Formula  Space group  Case  Method  Remark  Result
amorphous 1:1:4 indium-gallium-zinc oxide  -  Zn atom (bonded to 5 O; to 4 O without the defect; 3.78 Å from the defect) at interstitial H (charge +1; as a hydroxyl; nearest metals Zn at 2.3 Å, Ga at 2.5 Å, Zn at 2.5 Å, In at 2.6 Å and Zn at 2.9 Å)  DFT-r2SCAN  such values missed their lab check; a learned potential made the glass; includes a lasting rearrangement of the glass  C_Q(⁶⁷Zn) 18.2 MHz; η (EFG) 0.58
aluminium nitride  P6_3mc, no. 186  cleavage through a sheet of B on Al sites in the (10-10) plane, wurtzite phase, B areal density 1.62 nm⁻², i.e. 1 per 4 in-plane primitive cells, no net charge, cleavage between atomic layers separated by 1.79 Å, mixed Al/N termination on each side  DFT-r2SCAN  -  cleavage stress σ at an opening of 0.25 Å (unrelaxed) 38.2 GPa; cleavage stress σ at an opening of 0.45 Å (unrelaxed) 44.5 GPa; cleavage stress σ at an opening of 0.65 Å (unrelaxed) 42.1 GPa; cleavage stress σ at an opening of 0.9 Å (unrelaxed) 34.7 GPa; cleavage stress σ at an opening of 1.4 Å (unrelaxed) 19.0 GPa; cleavage stress σ at an opening of 2.2 Å (unrelaxed) 5.95 GPa
amorphous TiSi with one Ti atom replaced by Al  -  average over sites  DFT-r2SCAN  not checked against measurements; a learned potential made the glass; some hops differ from the host atom's; sites were chosen for an easy hop of the host's atom  Eb(solute–V_Ti), neighbouring pair, positive for attraction -0.09 eV
gas-phase reaction WCp2H2 + NH3 → WCp2H(NH2) + H2  -  -  transition-state theory on PBE0-D3(BJ)  not checked against measurements; the barrier from the reactants' complex may be much higher  log10 of the effective first-order rate constant in s⁻¹ for 100 Pa of coreactant at 200 °C -24.1; log10 of the effective first-order rate constant in s⁻¹ for 100 Pa of coreactant at 300 °C -19.4; log10 of the effective first-order rate constant in s⁻¹ for 100 Pa of coreactant at 400 °C -16.0
ZB GaN containing 16.7% dysprosium (cation basis)  -  fully relaxed Ga40Dy8N48 supercell, one special quasi-random structure  DFT (LDA)  not checked against measurements  lattice parameter a 4.575 Å
gaseous Cu(PMe3)  -  name: (trimethylphosphine)copper  ωB97M-V//ωB97X-D3(BJ)  -  Cu 4s component of the MO emptied upon vertical ionization 72 %; P 3p component of the MO emptied upon vertical ionization 8 %; P 3s component of the MO emptied upon vertical ionization 7 %; hole-orbital weight outside the occupied free-atom shells (vertical ionization) 8 %; rms radius of the hole orbital for vertical ionization 2.1 Å
the gas-phase silylation SiH2I2 + Si2H6 → SiH3SiH2I + SiH3I  -  -  ωB97X-D3(BJ)  -  entropy change from separated reactants to the transition state on the singlet potential energy surface at 298 K and 1 bar -165.2 J/(mol K); ΔZPVE from the separated reactants to the singlet TS 7.2 kJ/mol
amorphous Si2N2O surface terminated with 1.7 NH2, 3.4 OH and 3.4 NH groups per nm²  -  reaction N-H* + SiCl4 → N-SiCl3* + HCl, 10 Pa gas pressure, 1.18 nm² cell  transition-state theory on optB88-vdW//r2SCAN+rVV10  r2SCAN+rVV10 missed its lab check on sticking probabilities; its edge-sharing tetrahedra may be unusually reactive; one patch of a glass that a learned potential made; the slab has a lower form  log10 of the rate constant from the adsorbed state in s⁻¹ at 250 °C 5.8
H/Ge(100)-(2×1) with H-Ge-Ge-H dimers  -  etch step (*Ge)2(*GeH)GeH + HF(g) → (*Ge)(*GeH)GeHF + *GeH (HF breaking the Ge-Ge back bond), 1.28 nm² supercell  transition-state theory on rev-vdW-DF2//r2SCAN+rVV10  r2SCAN+rVV10 missed its lab check on barriers  log₁₀ of the barrier-crossing rate (s⁻¹ per free site) from the gas phase at 25 °C and 1 Torr -19.0; log₁₀ of the barrier-crossing rate (s⁻¹ per free site) from the gas phase at 250 °C and 1 Torr -9.5; log₁₀ of the barrier-crossing rate (s⁻¹ per free site) from the gas phase at 600 °C and 1 Torr -4.3; log₁₀ of the surface reaction rate constant k (s⁻¹) from the adsorbed state at 25 °C -13.0; log₁₀ of the surface reaction rate constant k (s⁻¹) from the adsorbed state at 250 °C -2.3
melt-quenched amorphous InGaZnO4 (quench rate 3 K/ps)  -  O atom (neighbours Ga at 2.01 Å (which has 5 O), In at 2.06 Å (5 O), Zn at 2.10 Å (4 O), In at 2.19 Å (6 O); 3.85 Å from the defect) at interstitial H (charge -1; as H on metal; nearest metals In at 1.8 Å, Ga at 2.1 Å, Ga at 2.6 Å, Ga at 2.8 Å and Ga at 2.8 Å)  r2SCAN ΔSCF  not checked against measurements; a learned potential made the glass; usually not the lowest form at this charge; includes a lasting rearrangement of the glass; without the cell's charged background, about 0.2 eV higher per unit of positive charge  O 1s core-level binding energy shift relative to the O average in the defect-free film -0.06 eV
gas-phase reaction GeMe2F2 → GeMeF2 + Me  -  -  a collision-limit estimate on CCSD(T)//PBE0-D3(BJ)  not checked against measurements  log10 of an upper bound on the high-pressure rate constant in s⁻¹ at 200 °C -20.0; log10 of an upper bound on the high-pressure rate constant in s⁻¹ at 300 °C -13.2; log10 of an upper bound on the high-pressure rate constant in s⁻¹ at 400 °C -8.5
transition state for conversion of RuF5 and N2H4 into Ru(NH2NH)F4 and HF by homogeneous vapor-phase protonolysis  -  S = 1/2 pathway  ωB97X-D3(BJ)  -  abs(ν_imag) 770 cm^-1; Hirshfeld fragment charge (first reactant) -0.62 e; net unpaired spin population on the atoms from the first reactant 1.07
the aqueous cleavage of the Si-O bond of Si(OH)3-OSiH3 (a cluster model of SiO2) by water (helped by ethylenediamine)  -  3 further explicit waters, etchant at 1 mol/L, associative path  ωB97M-V/SMD//B3LYP-D4  this method missed its lab check; the change with temperature is unreliable  Gibbs free energy of activation ΔG‡ at 80 °C for the greatest climb from the reactants or any previously reached minimum 61.0 kJ/mol; per-bond log10 TST rate (rate in s⁻¹) for 1 M etchant at T = 80 °C 3.8
gas-phase DEA process e⁻ + Ag(O2CH) → Ag + O2CH⁻  -  -  CCSD(T)//ωB97X-D3(BJ)  not checked against measurements  thermodynamic threshold energy at 0 K -0.34 eV
clean (111) surface of copper  -  Cl atom (in Cl4Mo; bonded to Mo, and to Cu of the surface; one of 2 alike) of the adsorbed product of the step MoCl5 → MoCl4* + Cl*, adsorbate coverage of 1.14 per nm²  r2SCAN+rVV10  the product may have lower forms  d_Cl-Mo 2.43 Å; Cl–Cu(surf) bond length 2.36 Å; height z (z = 0 at the top heavy atom of the adsorbate-free surface) 2.4 Å
isolated Ru⁰–Hg⁰ atom pair  -  lowest-energy electronic solution found, head-on encounter, energy as ECM  scalar-relativistic r2SCAN  not checked against measurements  r_min at 1 eV 2.208 Å; r_min at 3 eV 2.028 Å; r_min at 10 eV 1.783 Å; r_min at 30 eV 1.529 Å; r_min at 100 eV 1.235 Å; r_min at 300 eV 0.983 Å
atomic H adsorbed on Al/Ni-terminated NiAl(110) precovered with 7.5 Al(CH3) per nm²  -  0.94 nm² cell  rev-vdW-DF2  this method missed its lab check on clean surfaces  ΔE_form, H2(g) reference -0.09 eV; shift in adsorption energy vs. the clean surface (positive if weaker) 0.22 eV
COOH on EtCp-precovered Ru(0001) (1.9 EtCp/nm²)  -  1.59 nm² surface supercell  rev-vdW-DF2  -  q_ads (Bader) -0.51 e; work function change upon adsorption, ΔΦ 0.03 eV; wavenumber of the stiffest harmonic adsorbate mode 3478 cm^-1
CH3C(O)CC(CH3)O* + O* → CH3C(O)CC(CH2)O* + OH* on Ir(211)  -  -  RPBE//rev-vdW-DF2  -  transition-state energy relative to the separately adsorbed reactants 1.92 eV
Ti(CH3)2Cp2 adsorbed on Al-terminated Al3Ti(110) precovered with 2.7 CH3CH(CH2)CH3 per nm²  -  1.87 nm² cell  RPBE//rev-vdW-DF2  the same calculation in rev-vdW-DF2 missed its lab check on clean surfaces; the program warned about an electronic state; an adsorbed state may be short-lived; it may split as it lands  adsorbate binding energy (negative = attractive) 0.97 eV
hydroxylated (-111) surface of monoclinic ZrO2, with 4.5 bridging OH groups per nm²  -  reaction OH* + BuSH → SBu* + H2O (BuSH = butanethiol), 1.33 nm² surface unit cell  rev-vdW-DF2//r2SCAN+rVV10  not checked against measurements  ΔE, separated reactants → adsorbed products -1.10 eV; overall reaction energy, separated reactants to separated products -0.10 eV; energy of desorption of the volatile product 1.00 eV
a-InZnO (In:Zn = 1:1)  -  O atom (neighbours Zn at 2.06 Å (which has 4 O), In at 2.11 Å (5 O), In at 2.13 Å (5 O), In at 2.15 Å (6 O); 2.65 Å from the defect) at an O vacancy holding one H (charge +1; as H on metal; the missing O was bonded to 3 In and 1 Zn; nearest metals Zn at 2.0 Å, In at 2.2 Å, In at 2.2 Å, In at 2.7 Å and Zn at 3.3 Å)  HSE06 on r2SCAN geometries  such values missed their lab check; a learned potential made the glass; the sign means little, as η is near 1  ¹⁷O quadrupolar coupling constant C_Q 2.83 MHz; η (EFG) 0.93
bare silicon (100) with p(2×2) dimer buckling  -  one impact of a neutral 25 eV Ar atom, incident along the normal, on a line that passes 1.31 Å from Si 0.7 Å below the top and 0.90 Å from Si 1.4 Å below the top, slab at 0 K  RPBE on r2SCAN geometries  not checked against measurements; one trajectory, not a mean  residual energy change ΔE (relaxed slab and departed species at rest minus unperturbed slab and free projectile) 1.43 eV
TiN(111) with a full monolayer of O at the next-layer N lattice sites and 1/3 ML H bonded to O  -  inhibitor layer of butylphosphonic acid (bound by BuPO3H2 → BuPO3H2*), A = 1.62 nm², θ = 0.6 molecules nm⁻²  transition-state theory on r2SCAN+rVV10  this method missed its lab check on layers' densities and losses  log10 of the molecular desorption rate constant in s⁻¹ at 150 °C 1.1; log10 of the molecular desorption rate constant in s⁻¹ at 250 °C 4.7; log10 of the molecular desorption rate constant in s⁻¹ at 350 °C 7.1; log10 of the molecular desorption rate constant in s⁻¹ at 450 °C 8.8
Y,Ta-codoped polar orthorhombic ZrO2 (Pca2₁) with 3.12% Y and 3.12% Ta on the cation sites  -  zero stress, single Zr30YTaO64 SQS, single domain, axis 1 ∥ long axis, axis 3 ∥ P (fluorite reference)  DFT-PBEsol  not checked against measurements  C11 359 GPa; C22 372 GPa; C33 359 GPa; C23 125 GPa; C13 110 GPa; C12 143 GPa
amorphous 4:1:1 indium-gallium-zinc oxide  -  O atom (bonded to 3 In and 1 Zn at 2.01 to 2.27 Å), defect-free, melt-quenched sample 2  LAK on r2SCAN geometries  such values missed their lab check; a learned potential made the glass  ¹⁷O quadrupolar coupling constant C_Q -1.20 MHz
one C atom filling a single Si vacancy 5.0 Å beneath the Ni/Si-terminated (010) facet of NiSi  -  axis convention b < a < c  rev-vdW-DF2  this method missed its lab check on pure metals  substitutional defect formation energy (μ_C from gaseous CH4 minus 2 H2, μ_Si from bulk solid Si) 4.10 eV
wolfram  Im-3m, no. 229  Br substitutional  LAK + defect scattering theory  spin-orbit coupling would change it  dρ_0/dc (c → 0) 11.5 μΩ cm per at.%
(01-12) face of α-AlF3 after addition of one AlF3 formula unit  -  reaction Al(CH3)2* + F* + CH4(g) → Al(CH3)3* + HF(g) at the added Al atom (originally bonded to 5 F), surface unit cell of 1.92 nm²  r2SCAN+rVV10  not checked against measurements; a state may be metastable  ΔE_rxn for the ligand-uptake step 3.05 eV
gas-phase reaction [Sr(OiPr)2]2 → 2 Sr(OiPr)2  -  -  ωB97M(2)//PBE0-D3(BJ)  not checked against measurements  dissociation enthalpy at 298 K 259.6 kJ/mol
gaseous GaMe(NH2)  -  name: amido(methyl)gallium  binary-encounter-Bethe (BEB) theory on Hartree-Fock orbitals with an ωB97M-V threshold  not checked against measurements  electron-impact ionization rate constant (Maxwellian EEDF, Te = 2 eV) 5.1e-16 m³/s; electron-impact ionization rate constant (Maxwellian EEDF, Te = 3 eV) 2.9e-15 m³/s; electron-impact ionization rate constant (Maxwellian EEDF, Te = 5 eV) 1.5e-14 m³/s; electron-impact ionization rate constant (Maxwellian EEDF, Te = 10 eV) 6.7e-14 m³/s
amorphous 3:1:2 indium-gallium-zinc oxide  -  O atom (neighbours Ga at 1.87 Å (which has 4 O), In at 2.17 Å (5 O), In at 2.17 Å (5 O); 2.91 Å from the defect) at an O vacancy (charge +2; the missing O was bonded to 1 In, 1 Ga and 2 Zn; nearest metals Zn at 2.3 Å, In at 2.7 Å, Zn at 2.7 Å, Ga at 2.9 Å and Ga at 3.3 Å)  HSE06 on r2SCAN geometries  such values missed their lab check; a learned potential made the glass  ¹⁷O quadrupolar coupling constant C_Q 4.08 MHz; η (EFG) 0.38